Calculated properties

indium zinc oxide (amorphous, 2 In per 1 Zn), O atom (bonded to 2 In and 1 Zn; 3.14 Å from the defect) at an O vacancy (charge 0; the missing O was bonded to 3 In; nearest metals In at 1.6 Å, In at 2.0 Å, In at 2.3 Å, In at 3.6 Å and In at 3.6 Å) | HSE06 on r²SCAN geometries (remark: such values missed their lab check; a learned potential made the glass; it may ionize in a larger cell) | electric quadrupole coupling constant C_Q of the O-17 nucleus 4.65 MHz
AlN(10-10), with one OH on each top Al and one H on each top N, after replacing 1.1 OH per nm² by F, 0.93 nm² cell | r²SCAN+rVV10 (remark: the starting surface has a lower form) | mean Bader charge of added F bonded to 1 Al -0.90 e | ⟨d(F–Al)⟩ for added F bonded to 1 Al 1.680 angstrom
3C-SiC (F-43m) with N on 0.926% of the C sites (4.5×10²⁰ cm⁻³), periodic array of neutral dopants, at the undoped r2SCAN lattice, no spin-orbit coupling | r²SCAN (remark: the same calculation in HSE06 missed its lab check) | Fermi level relative to the valence band maximum 2.007 eV | conduction-electron optical mass m_opt 0.328 m₀ | ωp (unscreened) 1.37 eV
reduced-density amorphous InGaZnO4 (ρ = 4.75 g cm⁻³), O atom (bonded to 1 In, 1 Ga and 1 Zn; 3.06 Å from the defect) at interstitial H (charge -1; as a hydroxyl; nearest metals Ga at 2.4 Å, Zn at 2.6 Å, In at 2.6 Å, Ga at 3.0 Å and Ga at 3.1 Å) | HSE06 on r²SCAN geometries (remark: such values missed their lab check; a learned potential made the glass; metals trap two of the electrons, and in HSE06 such forms are almost never as stable as charge +1; includes a lasting rearrangement of the glass) | electric quadrupole coupling constant C_Q of the O-17 nucleus 4.14 MHz